Simulation summary

NbAl3 (I4/mmm), migration of the N interstitial, fastest diffusion direction, in the (001) plane, p(NH3) = p(H2) = 1 bar, assuming a dilute solution and no compound formation | PBEsol + harmonic transition-state theory on rescaled r2SCAN geometries and vibrations (remark: not checked against measurements) | log10 permeability in atoms/(m·s) at 100 °C: -12.9 | log10 permeability in atoms/(m·s) at 400 °C: 3.6 | log10 permeability in atoms/(m·s) at 800 °C: 11.4
Pd (Fm-3m), migration of the He interstitial, helium pressure of 1 bar, dilute limit assumed, ignoring compound formation | RPBE + harmonic transition-state theory on rescaled r2SCAN geometries and vibrations (remark: not checked against measurements; run without spin, though r2SCAN would give the crystal moments; rough, as the barrier is comparable to kT) | log10 permeability in atoms/(m·s) at 100 °C: -35.8 | log10 permeability in atoms/(m·s) at 400 °C: -12.6 | log10 permeability in atoms/(m·s) at 800 °C: -1.9
ZrN (Fm-3m), migration of the O interstitial, at 1 bar O2, assuming a dilute solution and no compound formation | r2SCAN + harmonic transition-state theory (remark: not checked against measurements; beyond the dilute limit, so only a formal value) | log10 permeability in atoms/(m·s) at 100 °C: -3.1 | log10 permeability in atoms/(m·s) at 400 °C: 6.3 | log10 permeability in atoms/(m·s) at 800 °C: 10.8
V2N (P-31m), O migration by the interstitial mechanism, in the fastest direction, within the (001) plane, under 1 bar each of H2O and H2, as if the solution stayed dilute and no compound formed | r2SCAN + harmonic transition-state theory (remark: not checked against measurements; one saddle of the network is mostly a move of host atoms, with an assumed prefactor; beyond the dilute limit, so only a formal value) | log10 permeability in atoms/(m·s) at 100 °C: -0.2 | log10 permeability in atoms/(m·s) at 400 °C: 8.7 | log10 permeability in atoms/(m·s) at 800 °C: 13.0